Simulation summary

1. CuZn2AlS4 [I-42m], (102) surface: r²SCAN+rVV10 surface formation energy 0.78 J/m2
2. KPN2 (001) [I-42d]: r²SCAN+rVV10 surface formation energy 1.47 J/m2